DFT results

CuPt-ordered InAs₀.₅Sb₀.₅, +2.4% [11̄00]/[112̄0] shear strain by PBE => mean nearest-neighbor separation 2.725 angstrom, minimum first-shell coordination distance d_min of Sb 2.816 angstrom, maximum first-shell bond length around antimony 2.872 angstrom
LaFe₃Si₂ (P6/mmm, No. 191), with the lattice vectors of LaRu₃Si₂ by PBE => mean nearest-neighbor separation 2.579 angstrom, avg. NN distance at the Fe site (4 neighbors) 2.436 angstrom
wurtzite CdSe, (0001) plane strained biaxially by +2.4%, remaining dimensions unchanged by PBE => mean nearest-neighbor separation 2.722 angstrom, minimum first-shell coordination distance d_min of Cd 2.722 angstrom, maximum first-shell bond length around cadmium 2.732 angstrom
Li2GaAlO4 (C2/m), +3% biaxial strain in the (010) plane, other dimensions held by PBEsol => mean nearest-neighbor separation 2.007 angstrom, minimum first-shell coordination distance d_min of Li 2.145 angstrom, maximum first-shell bond length around lithium 2.272 angstrom